DFT results

rev-vdW-DF2//r2SCAN+rVV10 run on bare TiN(100), MoF6 adsorbed on a full inhibitor layer of ethanol (bound by EtOH → C2H5O* + ½ H2; 6.7 per nm²), 1.78 nm² cell (remark: not checked against measurements; it binds more strongly between the inhibitors; its electronic state is in doubt; the adsorbed precursor is ionized, so this holds only at about one per cell) finished: energy of molecular adsorption, with negative values meaning bound = -1.27 eV
r2SCAN run on hydrogen-occupied oxygen vacancy (one H) in a-In-Ga-Zn-O, metal atomic ratio In:Ga:Zn = 1:1:2, charge 0, with H bonded to Ga at 1.69 Å, Zn at 1.85 Å, Zn at 1.92 Å, and 2.55 Å from the nearest O (remark: a learned potential made the glass) finished: Bader atomic charge of H = -0.48 e
PBE0-D3(BJ) run on gaseous [Zr(OiPr)4]2 finished: dipole moment = 0.08 D, E(HOMO) = -7.22 eV, theoretical HOMO-LUMO energy gap = 6.96 eV, zero-point correction = 2061.6 kJ mol⁻¹, standard molar entropy S°_m(298 K) = 1176 J/(mol K), strongest IR band position (harmonic) = 1205 cm^-1
RPBE//r2SCAN+rVV10 run on fluorinated monoclinic HfO₂(-111) surface at a F coverage of 18.3 nm⁻², reaction Hf* + 4 F* + 3 Zn(C2H5)2(g) → Hf vacancy + HfF(C2H5)3(g) + 3 ZnF(C2H5)(g) at a top Hf atom (originally bonded to already come out onto the surface, 6.3 Å from its site, and has 6 F), in a rebuilt form of the surface, 1.31 nm² cell (remark: r2SCAN+rVV10 missed its lab check on which materials etch; the surface has many rebuilt forms, and lower ones may exist; the surface is metastable, as it has a lower form) finished: overall ΔE per removed atom = 4.67 eV
HSE06 on r2SCAN+rVV10 geometries run on tetragonal (P42/nmc) HfO₂:Bi with Bi at a cation-site fraction of 6.25% and compensating V_O at an O-site fraction of 1.56%, stress-free, one quasi-random Hf30Bi2O63 cell (remark: the same calculation in r2SCAN+rVV10 missed its lab check; the tetragonal cell is distorted, and is tetragonal only on average) finished: energy referenced to the polar Pca21 structure = 41.0 meV per formula unit
r2SCAN ΔSCF run on β-silicon nitride, Mg_Si–C_N, charge -1, on the N site with 3 Si at 1.73 Å, atom: C with 1 N at 1.67 Å, 2 Si at 1.82 to 1.83 Å and 1 Mg at 2.10 Å, part of the defect (remark: such values missed their lab check) finished: C 1s core-level shift with respect to C_Si in the 0 charge state = -6.79 eV, C 1s initial-state CLS vs. C_Si (q = 0) = -6.55 eV, final-state screening term in ΔEB(C 1s) relative to C_Si(q = 0) = -0.24 eV
PBEsol run on a single Cu adatom on bare InP(110) (remark: the same calculation in r2SCAN+rVV10 missed its lab check on metal adatoms) finished: adatom adsorption energy E_ads (gas-phase atom as zero, negative if bound) = -2.676 eV
PBE0-D3(BJ)//ωB97X-D3(BJ) run on Al(N(CH₃)₂)3 + SiH₄ → Al(N(CH₃)₂)2(SiH₃) + HN(CH₃)₂ (silylation, gas phase) (remark: not checked against measurements) finished: enthalpy of activation at 298 K (singlet pathway, from separated reactants) = 80.3 kJ mol⁻¹
transition-state theory on RPBE run on a single Cu adatom on Co(0001) with a quarter monolayer of N (remark: not checked against measurements; the added element's arrangement is assumed; only a scale, as the barrier is under 3 kT) finished: single-path hopping rate in the most favorable direction at 250 °C = 2.5e+11 s⁻¹, single-path hopping rate in the most favorable direction at 400 °C = 4.5e+11 s⁻¹
r2SCAN+rVV10 run on hydrogenated amorphous silicon (a-Si:H) containing 10% hydrogen (H₁₂Si₁₀₈ supercell), one HCl molecule, at one cell's bottleneck, in a ring of 16 Si atoms, centred 1.29 Å from the nearest atom of the undisturbed glass, closest contact H to H 1.34 Å (remark: not checked against measurements; a learned potential made the glass; for the intact gas, which may also react with the glass) finished: gas permeation barrier, taken as the maximum insertion energy along the easiest path through the glass with respect to the free gas = 1.88 eV, diffusion barrier (highest point on the lowest-barrier path through the glass, relative to the lowest-energy site) = 1.85 eV, permeation-barrier zero-point correction ΔE_ZPE = 0.05 eV
r2SCAN ΔSCF run on amorphous InGaZnO4 of low density (5.53 g/cm³), Ga atom (with a share of the trapped electrons; neighbours O at 1.87 and 2.03 Å; nearest metal Zn at 2.53 Å; 3.81 Å from the defect) at interstitial H (charge -1; as a hydroxyl; nearest metals Ga at 2.2 Å, Zn at 2.4 Å, In at 2.7 Å, Ga at 2.8 Å and Zn at 2.9 Å) (remark: not checked against measurements; a learned potential made the glass; metals trap two of the electrons, and in HSE06 such forms are almost never as stable as charge +1; includes a lasting rearrangement of the glass; without the cell's charged background, about 0.2 eV higher per unit of positive charge) finished: Ga 2p XPS binding energy shift vs. the mean over Ga atoms in the defect-free film = 0.31 eV
PBE0-D3(BJ)//ωB97X-D3(BJ) run on gas-phase dissociative ionization e⁻ + V(O)Me3 → VMe3⁺ (rearranged) + O + 2 e⁻ (remark: not checked against measurements) finished: thermodynamic energy threshold E_thr at 0 K = 12.81 eV
DD-RSH-CAM run on hexagonal La2O3 (space group P-3m1), Cd on La's site (remark: r2SCAN misplaces the host's 4f levels; the host's gap may be too wide; this method missed its lab check) finished: (+/-) level relative to the valence band maximum = 2.06 eV, (+/-) level's depth below the conduction band minimum = 4.22 eV, (-/3-) level relative to the valence band maximum = 4.99 eV, (-/3-) level's depth below the conduction band minimum = 1.29 eV
LAK + Boltzmann transport with a constant mean free path run on Zr₅Te₄ (space group I4/m), r2SCAN structure (remark: not checked against measurements) finished: transverse orbital magnetoresistance Δρ/ρ at Bλ = 100 T nm (averaged over three axes) = 2.3 %, transverse orbital magnetoresistance Δρ/ρ at Bλ = 1000 T nm (averaged over three axes) = 65 %, three-axis-averaged longitudinal orbital magnetoresistance at Bλ = 100 T·nm = 1.2 %, three-axis-averaged longitudinal orbital magnetoresistance at Bλ = 1000 T·nm = 32 %
scalar-relativistic MP2 run on isolated system of one neutral antimony atom and one neutral tungsten atom, lowest electronic state found, classical scattering by the repulsive part of the potential, by centre-of-mass energy (remark: not checked against measurements) finished: transport cross section at 100 eV = 5.64 Å²
ωB97M-V//ωB97X-D3(BJ) run on gaseous Zn(OSiMe3), name: (trimethylsiloxo)zinc finished: ΔE_relax (cation, neutral geometry → rearranged cation geometry) = -2.54 eV, change in anion energy upon geometry optimization from the neutral structure = -0.25 eV